## RuSr₃KO₆ (R3̄c)
r2SCAN meta-GGA results
mean atomic volume: 14.8 Å3/atom

## Ir₃WSi₄ (Pm)
r2SCAN meta-GGA results
mean atomic volume: 14.0 Å3/atom